Mo diffusion along the Rh(111)/O-terminated α-quartz SiO2(0001) coincidence interface, matched at 13:4 surface cells, rotated by 13.9°, SiO2 strained by -1.5% and -1.5% / RPBE (remark: the same calculation in r2SCAN missed its lab check; an idealized interface) / relative stability of substitutional Mo (energy above the lowest-energy Mo state there): 0.31 eV / substitutional molybdenum–rhodium vacancy pair energy relative to the most stable molybdenum state there: 0.00 eV